When SrNiH3 (strontium nickel hydride) in Pm-3m, cubic is calculated with DFT (r2SCAN), the lowest optical vibration at Γ is 157 cm⁻¹ and the highest vibration at Γ, without the longitudinal shift is 1056 cm⁻¹.
We ran DFT (r2SCAN) on Cr4TiMoN6 (chromium titanium molybdenum nitride) in Pmmn, orthorhombic and found that its largest atomic moment is 2.32 μB, its magnetisation is 0.00 T, its size of the spin polarisation at Fermi level is 0.00 % and its lead of parallel spins over the best other order is -139 meV per magnetic atom.